First-principles data

bulk GaN (P63mc) in which tin occupies 2.78% of the nitrogen positions (impurity density 1.2×10²¹ cm⁻³), periodic array of neutral dopants, at the undoped r2SCAN lattice, no spin-orbit coupling / TASK on r2SCAN geometries (remark: not checked against measurements; one dopant per cell can't show mixed charge states) / number of mobile carriers per dopant in the bands of the host 0.00
R-3c α-Ga$_{2}$O$_{3}$ with 1.56% In_Ga (In concentration 6.5×10²⁰ cm⁻³), periodic array of neutral dopants, at the undoped r2SCAN lattice, no spin-orbit coupling / DFT (r2SCAN) (remark: not checked against measurements) / number of mobile carriers per dopant in the bands of the host 0.00
V-doped 4H-SiC (P6₃mc, 1.56% of Si sites substituted, 7.6×10²⁰ cm⁻³), periodic array of neutral dopants, site beside 4 C (quasi-cubic), at the undoped r2SCAN lattice, site symmetry m, no spin-orbit coupling / TASK on r2SCAN geometries (remark: not checked against measurements; another form is close in energy, and other methods may prefer it; one dopant per cell can't show mixed charge states) / number of mobile carriers per dopant in the bands of the host 0.00
Zn2SnO4 (P4122) with W on 12.5% of the Sn sites (1.5×10²¹ cm⁻³), periodic array of neutral dopants, at the undoped r2SCAN lattice, no spin-orbit coupling / TASK on r2SCAN geometries (remark: not checked against measurements; one dopant per cell can't show mixed charge states) / number of mobile carriers per dopant in the bands of the host 0.00
2H-WSe2 (P63/mmc) with Tc on 4.17% of the W sites (6.7×10²⁰ cm⁻³), bulk layered crystal, periodic array of neutral dopants, at the undoped r2SCAN+rVV10 lattice, site symmetry mm2, no spin-orbit coupling / TASK on r2SCAN+rVV10 geometries (remark: not checked against measurements; another form is close in energy, and other methods may prefer it; one dopant per cell can't show mixed charge states) / number of mobile carriers per dopant in the bands of the host 0.00
GaAs (F-43m) with F on 6.25% of the As sites (1.4×10²¹ cm⁻³), periodic array of neutral dopants, at the undoped r2SCAN lattice, site symmetry mm2, no spin-orbit coupling / HSE06 on r2SCAN geometries (remark: not checked against measurements; the host is distorted throughout the cell; one dopant per cell can't show mixed charge states) / number of mobile carriers per dopant in the bands of the host 0.00
cubic ZnS (F-43m) with In/(In+Zn) = 3.12% (8.0×10²⁰ cm⁻³), periodic array of neutral dopants, at the undoped r2SCAN lattice, no spin-orbit coupling / LAK on r2SCAN geometries (remark: not checked against measurements; one dopant per cell can't show mixed charge states) / number of mobile carriers per dopant in the bands of the host 0.00
2H-MoS$_{2}$ (P63/mmc) substitutionally doped with chlorine to 7.7×10²⁰ cm⁻³ (2.08% of the sulfur sites), bulk layered crystal, periodic array of neutral dopants, at the undoped r2SCAN+rVV10 lattice, site symmetry m, no spin-orbit coupling / LAK on r2SCAN+rVV10 geometries (remark: not checked against measurements; another form is close in energy, and other methods may prefer it; one dopant per cell can't show mixed charge states) / number of mobile carriers per dopant in the bands of the host 0.00
diamond (Fd-3m) with Si on 3.12% of the C sites (5.5×10²¹ cm⁻³), periodic array of neutral dopants, at the undoped r2SCAN lattice, no spin-orbit coupling / HSE06 on r2SCAN geometries (remark: not checked against measurements) / number of mobile carriers per dopant in the bands of the host 0.00 / calculated E$_{C}$ − E$_{V}$ of the undoped host 5.296 eV / calculated E$_{g}$ between filled and empty bands (doped supercell, sampled k-points) 4.972 eV